| formula | space group | system | theory | result |
|---|---|---|---|---|
| Fe$_{2}$RuO$_{3}$Cl$_{4}$ | Immm | - | r2SCAN+U+rVV10 | density 3.90 g/cm³; energy above competing phases 9 meV/atom |
| Y$_{3}$Ag$_{3}$Sn$_{2}$Se$_{8}$ | R$\bar{3}$m | compare: mixture | PBEsol against the same mixture | energy in PBEsol above the mixture of its competing phases 60 meV per atom |